Calculated properties

Zn-doped InSb (F-43m, 9.0×10²⁰ cm⁻³, 6.25% of In sites substituted), periodic impurity array (q = 0), undoped r2SCAN+rVV10 latt. params., w/o SOC by DFT-r2SCAN (remark: the same calculation in HSE06 missed its lab check) → ΔEBM (pristine host, rigid-band model, equal hole density) 0.615 eV, m_opt (pristine host, rigid-band model, equal hole density) 0.400 m₀, unscreened plasmon energy of the undoped host at matched hole density in the rigid-band approximation (RBA) 1.76 eV
wurtzite CdSe (P63mc) with I on 2.78% of the Se sites (4.9×10²⁰ cm⁻³), periodic array of neutral dopants, at the undoped r2SCAN+rVV10 lattice, no spin-orbit coupling by HSE06 on r2SCAN geometries (remark: this method missed its lab check) → band-filling shift of the absorption edge for as many electrons in the rigid bands of the dopant-free host 1.262 eV, optical effective mass of the undoped host in the rigid-band approximation at the same electron concentration 0.315 m₀, unscreened ħω_p (undoped host, rigid bands, same electron concentration) 1.46 eV
diamond-cubic Ge (Fd-3m) with 3.12% of its atoms replaced by Mg (1.4×10²¹ cm⁻³), periodically doped with neutral impurities, r2SCAN cell parameters from before doping, excluding SOC, CB edge read at the L point by TASK on r2SCAN geometries (remark: the same calculation in HSE06 missed its lab check) → increase in the absorption threshold energy on adding the same number of holes to the undoped host in jellium 1.373 eV, hole optical effective mass (undoped host, same hole concentration, jellium background) 0.345 m₀, unscreened plasma frequency ħω_p (undoped host, same hole density, compensating jellium) 3.31 eV
P-4m2 GaAlAs2 with 6.8×10²⁰ Se atoms/cm³ occupying 3.12% of the As positions, long-range-ordered alloy, regularly spaced neutral dopants, constrained to the pristine r2SCAN cell, no SO coupling by HSE06 on r2SCAN geometries (remark: this method missed its lab check; the sampled k-points may miss some valleys) → optical gap widening in a charged cell of the undoped host with as many extra electrons and a uniform positive background 0.335 eV, Drude effective mass of the pure host with as many conduction electrons on a homogeneous positive background 0.323 m₀, bare free-carrier plasmon energy of the impurity-free host with the same number of added electrons in jellium 1.71 eV